A nanosheet of Br6Li2Th in No. 162 (1-layer) was studied in r2SCAN+rVV10+SOC, where its theoretical smallest direct gap equals 4.406 eV. ordered In0.5Ga0.5Se0.5S0.5 in No. 46 was studied in GGA-PBEsol, where its volume equals 23 Å³ per atom. The neutral point defect V_Li (6-fold site) in H6Li4Ru in No. 167 (44-atom host supercell) was studied in DD-RSH-CAM, where its theoretical gap between filled and empty levels equals 2.439 eV, its net spin moment of the cell equals 1 μB and its largest spin moment on one atom equals 0.472 μB. Mn5Co6Ge in Immm was studied in r²SCAN, where its volume equals 11 Å³ per atom. Co4PtNi3 in Pmma was studied in N12, where its density of states within about 0.4 eV of the Fermi level equals 1.255 states/eV per atom, its spin polarisation near the Fermi level equals -71.18 % and its largest spin moment on one atom equals 1.661 μB. Ag3Au3Ti4 in No. 65 was studied in r²SCAN, where its mean distance from Ag to its 10 nearest neighbours equals 2.846 Å. Within r²SCAN, Zr2AuZn in I4/mmm is found to have a lattice constant a of 4.274 Å and a lattice constant c of 8.270 Å. A (100) film of TaGa2Al (about 11 Å thick ({110} on the underlying tetragonal axes)) was studied in r²SCAN, where its density of states within about 0.2 eV of the Fermi level equals 0.368 states/eV per atom. Within GAM, the neutral point defect Ru_W in Mo2Ru5W in No. 42 (32 atoms per supercell, pure elements as reference) (remark: doubtful: it includes the strain energy of another functional's geometry) is found to have a formation energy of 0.1 eV. InScTe2 in No. 166 was studied in r²SCAN, where its density of states within about 0.2 eV of the Fermi level equals 0.211 states/eV per atom, its mean Fermi velocity equals 2.449 10⁵ m/s, its shear modulus (Hill average) equals 22.87 GPa, its Young's modulus (Hill average) equals 56.08 GPa, its elastic constant C11 equals 66.13 GPa and its elastic constant C12 equals 17.64 GPa. the (11-20) Cu5Ni surface in No. 164 (slab thickness = 7.5 Å) was studied in r2SCAN+rVV10, where its work function equals 4.5 eV. Fe3Nb3O11S in No. 1 (long dopant–dopant distance) was studied in HSE (remark: not the ground state), where its theoretical widest gap near the Fermi level equals 1.687 eV, its theoretical gap between filled and empty levels equals 1.687 eV and its largest spin moment on one atom equals 4.141 μB.